First-principles data

r2SCAN gives trigonal NaSc6N2 (space group #164) a density of 3.04 g/cm3, an energy relative to competing phases of 58 meV/atom, an atomisation energy per atom of 4.79 eV/atom and a DOS at the Fermi level of 0.46 per eV per atom. r2SCAN predicts that Zr3Al (space group Pm-3n) has a density of 5.86 g/cm3, an atomisation energy per atom of 5.42 eV/atom and a DOS at the Fermi level of 0.918 per eV per atom. Measurements on Zr3Al (Pm-3m) find a density of 5.971 g/cm³ (X-ray density). r2SCAN predicts that Ac2PtSn6 (space group Cmmm) has a density of 8.53 g/cm3, an energy relative to competing phases of 30 meV/atom, an atomisation energy per atom of 4.20 eV/atom and a DOS at the Fermi level of 0.35 per eV per atom. r2SCAN predicts that Fe5As2Te2 (space group C2/m) has a density of 7.11 g/cm3, an energy relative to competing phases of 62 meV/atom, an atomisation energy per atom of 3.78 eV/atom and a DOS at the Fermi level of 0.50 per eV per atom. r2SCAN predicts that NaZr6Ta3Nb6N12S6 (space group P-62m) has a density of 7.08 g/cm3, an energy relative to competing phases of 118 meV/atom, an atomisation energy per atom of 6.57 eV/atom and a DOS at the Fermi level of 0.34 per eV per atom. r2SCAN+rVV10 gives orthorhombic Ti2Cd2B3 (space group #63) a density of 6.70 g/cm3, an energy relative to competing phases of 74 meV/atom, an atomisation energy per atom of 5.16 eV/atom and a DOS at the Fermi level of 0.33 per eV per atom. PBEsol predicts that Fe3Co3B2Sb (space group P42/mcm) has a density of 8.13 g/cm3, an energy relative to competing phases of 118 meV/atom and a DOS at the Fermi level of 0.80 per eV per atom. r2SCAN predicts that NaCu5V2O12 (space group Pn-3) has a density of 5.56 g/cm3, an energy relative to competing phases of 84 meV/atom, an atomisation energy per atom of 4.57 eV/atom and a DOS at the Fermi level of 0.36 per eV per atom.